{"compound": "Sc₃C₂Ge", "space_group": "P6₃/mmc, No. 194", "system": "-2.25% biaxial strain in the (11-20) plane, other dimensions held", "method": "PBEsol", "DOS within ~0.4 eV of E_F [states/eV per atom]": 0.571, "strain energy per atom [meV per atom]": 11.72, "average in-plane stress (σ_xx + σ_yy)/2 (tensile > 0) [GPa]": -5.968}
{"compound": "rhombohedral Sb₂Te₃", "space_group": "R3̄m, No. 166", "system": "+2.4% shear strain between [11-20] and [1-100]", "method": "rev-vdW-DF2", "calculated band gap [eV]": 0.00, "lab value": "unstrained Sb2Te3 (rhombohedral, R-3m): band gap = 0.3 eV"}
{"compound": "Ba-Cu-Sn-Bi compound Ba₂Cu₄Sn₃Bi", "space_group": "P4̄m2, No. 115", "system": "-1% biaxial strain in the (100) plane", "method": "HSE06", "strain energy per atom [meV per atom]": 1.630, "average in-plane stress (σ_xx + σ_yy)/2 (tensile > 0) [GPa]": -1.038}
{"compound": "Ag2ZnSnS4", "space_group": "I-42m", "system": "at 6 GPa", "method": "HSE06", "ΔV/V_0 [%]": -8.093}